According to rev-vdW-DF2, the reaction Rh(C2H4)2(acac)* → Rh(C2H4)2* + acac* on Rh(211) precovered with 7.3 CO per nm² (1.78 nm² cell, acac: acetylacetonate) (remark: this method missed its lab check on clean surfaces' barriers; the barrier may be far too high, as the path may not begin at the reactant's lowest pose; a lower path may have been missed) has a transition-state energy relative to the adsorbed reactant of 0.73 eV and an apparent activation energy relative to the gas-phase reactant of -0.87 eV.
At the RPBE//rev-vdW-DF2 level, the reaction H2* → 2 H* on Si-terminated CoSi2(111) precovered with 10.8 H per nm² (slab cell with a surface area of 1.12 nm²) shows a transition-state energy relative to the adsorbed reactant of 1.04 eV, a reverse activation barrier from the separately adsorbed products of 1.43 eV and an apparent activation energy relative to the gas-phase reactant of 1.06 eV.
At the RPBE//rev-vdW-DF2 level, *CH3CH2OH → *CH3CH2O + *H on CH2CHCH2*-precovered Mo(110), 2.7 CH2CHCH2* nm⁻² (slab cell with a surface area of 1.12 nm²) (remark: the reactant is unbound in this method, so this means little) shows a transition-state energy relative to the adsorbed reactant of 0.32 eV.
At the r²SCAN+rVV10//rev-vdW-DF2 level, the surface reaction CHCHCHCHCH_ads → CHCHCH_ads + C2H2_ads on NiAl(100), Al termination (remark: the same calculation in rev-vdW-DF2 missed its lab check) shows a transition-state energy relative to the adsorbed reactant of 0.75 eV.
At the RPBE//rev-vdW-DF2 level, the reaction Mo(C6H6)2* → Mo(cyclo[CCHCHCHCHCH])(C6H6)* + H* on Si-terminated tetragonal MoSi2(112) precovered with 4.8 H per nm² (1.65 nm² cell) (remark: the surface itself rearranges) shows a transition-state energy relative to the adsorbed reactant of 1.90 eV.
According to rev-vdW-DF2, HCN* → CN* + H* on Ir(100) (remark: this method missed its lab check) has a transition-state energy relative to the adsorbed reactant of 0.71 eV and an apparent activation energy relative to the gas-phase reactant of -1.57 eV.
At the RPBE//rev-vdW-DF2 level, the reaction RhCl3* → RhCl2* + Cl* on Al/Rh-terminated RhAl(110) precovered with 3.0 CH3CH(CH2)CH3 per nm² (1.01 nm² cell) (remark: the layer rearranges into a higher form than its reference, and a lower one may exist; an adsorbed state may be short-lived; it may split as it lands) shows a transition-state energy relative to the adsorbed reactant of 0.27 eV.
At the rev-vdW-DF2 level, the Al(CH3)Cl2* → AlCl2* + CH3* step on Al-terminated D0₂₃ ZrAl3(110) (remark: this method missed its lab check; the top lies below the separated reactants or products) shows a transition-state energy relative to the adsorbed reactant of 0.32 eV and an apparent activation energy relative to the gas-phase reactant of -1.61 eV.